First-principles data

| crystal | space group | system | functional | specific surface energy [J/m²] |
|---|---|---|---|---|
| Pt7Ga | Fm-3m | (211) surface | DFT-r2SCAN | 1.77 |